Calculated properties

NiPd$_2$Pt$_6$ in C2/m by r2SCAN -> unsigned quadrupole coupling constant (QCC) of Pd 18.6 MHz, highest nuclear quadrupole resonance frequency of palladium 5.10 MHz